Computed values

Within DFT (LDA), the (0001) surface of LiHg3 [P63/mmc] (9.4 Å film) is found to have a surface energy of 0.62 J/m².
the rhombohedral OPYZn(11-20) surface [R-3m, #166] (3.8 Å thick film) was studied in DFT-PBEsol, where its surface energy equals 1.00 J/m².
The (100) surface of TaP2 [C2/m] (15.4 Å film) was studied in LAK (remark: doubtful: it includes the strain energy of another functional's geometry), where its surface energy equals 2.45 J/m².
the monoclinic As₂MoNb(010) surface [P2₁/m, #11] (6.9 Å thick film) was studied in PET-MAD-S 1.6 (machine-learned potential), where its surface energy equals 1.73 J/m².
The (11-20) surface of TiSiC2 [R3m] (6.3 Å film) was studied in SevenNet-l3i5 (machine-learned potential), where its surface energy equals 1.71 J/m².
the tetragonal CaCoNiP₂(100) surface [I-4m2, #119] (7.7 Å thick film) was studied in PET-OMat-S (machine-learned potential), where its surface energy equals 1.07 J/m².
the GeS₂-II(110) surface (5.9 Å thick film) was studied in PET-OMat-S (machine-learned potential), where its surface energy equals 0.46 J/m².
the cubic PdTe₂(001) surface [Pa-3, #205] (6.6 Å thick film) was studied in DFT-PBE (remark: doubtful: it includes the strain energy of another functional's geometry), where its surface energy equals 0.12 J/m².